Simulation summary

compound & case & theory & remark & formation energy (charge 0) [eV] & formation energy (charge -1) [eV] \\
\hline
amorphous O-Hf-Si (16.7 at.% Hf and 16.7 at.% Si, balance O) & B on the Si site, mean of the sampled sites, EF = Ev, relative to elemental Si and α-rhombohedral B & DFT (r2SCAN) & the same calculation in HSE06 failed its lab check; a learned potential made the glass & 3.87 & 4.46 \\